r2SCAN+rVV10 gives BaNiS2 (P4/nmm) a formation enthalpy of -1.5 eV atom⁻¹.

r²SCAN predicts that sodium peroxodisulfate (Na2S2O8) (P-1) has a formation enthalpy of -1.5 eV atom⁻¹.